{"compound": "BeZnTe₂", "space_group": "I4̄2d", "system": "(110) surface", "method": "r2SCAN+rVV10", "ionization energy [eV]": 5.47}
{"compound": "Zn₂Be₂MgPo₅", "space_group": "C2", "system": "(201̄) surface", "method": "r²SCAN", "ionization energy [eV]": 5.09}
{"compound": "ReInMnO₇", "space_group": "P3̄", "system": "(0001) surface", "method": "r2SCAN+U+rVV10", "ionization energy [eV]": 8.03}
{"compound": "Sc₅Se₆S₂", "space_group": "Immm", "system": "(011) surface", "method": "r2SCAN+rVV10", "ionization energy [eV]": 5.99}
{"compound": "Sc₂Sr₃N₄", "space_group": "Pnna", "system": "(001) surface", "method": "r²SCAN", "ionization energy [eV]": 2.65}
{"compound": "NbTaAg₂O₆", "space_group": "C2/m", "system": "(001) surface", "method": "r²SCAN", "ionization energy [eV]": 5.78}
{"compound": "Pd₃Tl₂Se₄", "space_group": "Fmmm", "system": "(001) surface", "method": "r2SCAN+rVV10", "ionization energy [eV]": 4.80}
{"compound": "B2Se3", "space_group": "R32", "system": "(0001) surface", "method": "r²SCAN", "ionization energy [eV]": 6.23}
{"compound": "SrIBr", "space_group": "P-3m1", "system": "(0001) surface", "method": "r²SCAN", "ionization energy [eV]": 6.97}
{"compound": "AcWN3", "space_group": "R3m", "system": "(11-20) surface", "method": "r²SCAN", "ionization energy [eV]": 5.03}
{"compound": "MgCaSe₂", "space_group": "R3̄m", "system": "(101̄4) surface", "method": "r2SCAN+rVV10", "ionization energy [eV]": 5.19}
{"compound": "anti-Ruddlesden–Popper Ca₄As₂O", "space_group": "I4/mmm", "system": "(001) surface", "method": "r2SCAN+rVV10", "ionization energy [eV]": 3.60}